DFT results

AgC2N5 (P21/c) | hybrid DFT (HSE06) | calculated direct gap Eg^dir: 4.41 eV | calculated energy gap including spin-orbit interaction: 4.36 eV
PbCuAsO4 (P-1) | hybrid DFT (HSE06) | calculated direct gap Eg^dir: 3.41 eV | calculated energy gap including spin-orbit interaction: 3.07 eV | calculated Eg^dir (with SOC): 3.19 eV
RbSb (P21/c) | hybrid DFT (HSE06) | calculated direct gap Eg^dir: 1.23 eV | calculated energy gap including spin-orbit interaction: 1.14 eV | calculated Eg^dir (with SOC): 1.17 eV [experimental value: RbSb (P212121): band gap = 0.88 eV; RbSb (phase not stated): band gap = 0.88 eV]
Sr3Cu2O4Br2 (I4/mmm) | hybrid DFT (HSE06) | calculated direct gap Eg^dir: 3.33 eV
Ca2AgGaF8 (Cmmm) | DFT (r2SCAN) | calculated direct gap Eg^dir: 3.29 eV
K3NaNp2Se6 (C2/m) | hybrid DFT (HSE06) | calculated direct gap Eg^dir: 2.35 eV
K2PdBr2Cl2 (Pmm2) | hybrid DFT (HSE06) | calculated direct gap Eg^dir: 2.70 eV | calculated energy gap including spin-orbit interaction: 2.58 eV
MgSO4 (magnesium sulphate) (I41/amd) | hybrid DFT (HSE06) | calculated direct gap Eg^dir: 7.94 eV | calculated energy gap including spin-orbit interaction: 7.94 eV